Crystal  Space group  Case  Theory  Remark  Result
Ni2GeO4  Fd-3m  H substituting for O, 1 in 16  WC  -  net spin moment of the cell 15 μB; largest spin moment on one atom 1.572 μB
cubic V6IrNi  Pm-3  Co(Ir) center, sublattice concentration 1/4  PET-OMat-S (machine-learned potential)  -  substitution energy 1.28 eV
A15 trichromium silicide  -  Fe(Si) center, 25% Fe-doped  PBEsol+DMFT  -  largest lasting moment of a d shell in the paramagnet 1.054 μB; largest instantaneous moment of a d shell 2.061 μB
tetragonal Y4Ag  I4/m  V(Ag)^{0} center, 25-atom supercell, Ag-rich conditions  r²SCAN+SOC  doubtful: it includes the strain energy of another functional's geometry  defect formation energy 1.40 eV
cubic nickel disilicide  Fm-3m  Cu(Si) center, sublattice concentration 1/32  PBEsol  doubtful  density of states within about 0.4 eV of the Fermi level 0.287 states/eV per atom
TiTa2NbC4  P4mm  (110) surface, 6.6 Å film  BEEF-vdW  doubtful  work function 3.65 eV
tetragonal Ag12Ga3Sn  P4/mmm  -  r2SCAN  doubtful: the k-mesh, or the interpolation on it, may be too coarse  density of states within about 0.4 eV of the Fermi level 0.331 states/eV per atom
LaRhSn5  P4/mmm  Ga substituting for Sn (11-fold site), 1 in 20  r2SCAN  doubtful: the cells may differ in a second way, such as a distortion that only some of them made, so their differences needn't come from the stated change  lattice constant a 4.669 Å; lattice constant c 7.965 Å; mean distance from the doped site to its 11 nearest neighbours 3.123 Å; change in volume per atom 0.055 %
(100) tetragonal Zr2Rh2Au surface  P4/mbm  slab thickness = 3.7 Å  HISS  -  calculated band gap 0.00 eV
orthorhombic MoWPt4  Pmmn  -  HSE06  -  calculated band gap 0.00 eV
cubic HfTaAl4  F-43m  V(Al)^{0} center, 24-atom supercell  PBEsol  -  density of states within about 0.4 eV of the Fermi level 0.338 states/eV per atom
(100) monoclinic Pt2Pd8Bi surface  C2/m  slab thickness = 20.7 Å  HSE06  doubtful: it includes the strain energy of another functional's geometry  surface energy 1.85 J/m2
tetragonal FeCo4Ga3  P4/mmm  V(Ga)^{0} center (8-fold site), 32-site supercell, all Δμ = 0 relative to the elemental phases  PBEsol  -  defect formation energy 2.30 eV
trigonal MgRh3In2  P-3m1  -  PET-OMat-S (machine-learned potential)  -  lowest optical phonon at the zone centre (negative if imaginary) 113.1 cm⁻¹
Rh2Co  P-3m1  (10-10) surface, 6.8 Å film  r²SCAN+rVV10  -  calculated band gap 0.00 eV
hexagonal Zr4SnC2Sb  P-6m2  H(i)^{0} center, 32-site supercell, all Δμ = 0 relative to the elemental phases  r2SCAN  -  defect formation energy 0.43 eV
orthorhombic Ba3ZrTi2O9  Amm2  H(O) center (next to 1 Ti), sublattice concentration 1/18  r2SCAN  -  lattice constant a 12.08 Å; lattice constant b 5.823 Å; lattice constant c 5.837 Å; mean distance from the doped site to its nearest neighbour 2.185 Å; change in volume per atom -0.726 %
monoclinic InAl7P5As3  Cm  -  HSE06  -  calculated widest gap near the Fermi level 2.052 eV; calculated gap between filled and empty levels 2.052 eV
Cs2WBr6  Fm-3m  (111) surface, 18.3 Å film  PBEsol  -  surface energy 0.08 J/m2
InGa2AlP3N  Cm  -  MACE-MPA-0 (machine-learned potential)  -  volume 19.3 Å³/atom
SrAuAg2  R3m  -  r2SCAN  -  energy of formation -0.37 eV/atom
monoclinic ScBiS2  C2/c  -  PET-OMAD-S (machine-learned potential)  -  bulk modulus 63 GPa
In10Sn4Bi  I4/m  Ag substituting for In (8-fold site), 1 in 20  OFR2  -  density of states within about 0.4 eV of the Fermi level 0.383 states/eV per atom
(110) tetragonal MgNbPt2 surface  P4/mmm  slab thickness = 10.1 Å  r2SCAN  -  surface energy 2.06 J/m2